First-principles data

| compound | space group | system | functional | result |
|---|---|---|---|---|
| Cu2HgGeTe2S2 | Fmm2 | - | r²SCAN+rVV10 | calculated VBM–CBM gap 0.00 eV |
| Zn7BeSe8 | No. 216 | - | r²SCAN+rVV10 | V/N 21.8 A^3/atom |
| Nb5Pd4Au6 | P42/n | - | DFT-r2SCAN | largest local moment 0.54 μB; saturation magnetic polarisation Js 0.00 T; magnitude of the spin polarization at the Fermi level 0.00 %; energy change from FM to the most stable non-FM ordering -14 meV per magnetic atom |
| ZnGeF6 | No. 148 | - | r²SCAN+rVV10 | bulk modulus B0 45 GPa |
| FrPrF4 | Pnma | - | r²SCAN+rVV10 | bulk modulus B0 63 GPa |
| Ti3MoGe4Sb4 | No. 12 | (001) slab, slab: large | DFT-r2SCAN | r2SCAN-calculated fluorine adsorption energy ΔE_F -0.61 eV |
| HfZrN2IBr | No. 6 | - | HSEsol | calculated Eg (direct) 2.72 eV; volumetric mass density 5.96 g/cm3 |
| AcNi2As2 | No. 139 | (109) slab, spin polarization neglected | DFT-r2SCAN | surface energy γ 0.87 J/m^2 |
| ScFe2Si2 | No. 139 | transition: Curie | DFT-r2SCAN | ΔE (magnetically ordered → spin-disordered) 167 meV per spin; fraction of the local moment magnitude retained in the spin-disordered state 93 %; pressure change ΔP induced by magnetic disorder -1.0 GPa |
| CsDyO2 | No. 194 | - | DFT-HSE06 | E_f -2.69 eV per atom |
| LiAlGeO4 | P4122 | - | r²SCANh | E_f -2.52 eV per atom |
| Ag3Au5In | No. 12 | - | DFT-r2SCAN | bulk modulus B0 124 GPa |